When the reaction O-Fe(C5H5)* + H2O → O-Fe(OH)* + CpH (co-reactant's ligand exchange; following O-H* + FeCp2 → O-Fe(C5H5)* + CpH; the grafted Fe is bonded to one O and one OH of the surface) on α-cristobalite SiO2(101) with 4.9 single silanols per nm² (1.63 nm² cell) is calculated with HSE06-D3(BJ)//r2SCAN+rVV10 (remark: not checked against measurements), the adsorption energy before reaction (negative if bound) is -0.84 eV, the reaction energy (from the separated reactants to the separated products) is 0.56 eV, the reaction energy (from the separated reactants to the separated products, at the best site found) is 0.22 eV, the reaction energy (from the separated reactants to the adsorbed products, before desorption) is -0.24 eV and the desorption energy of the gaseous product is 0.80 eV.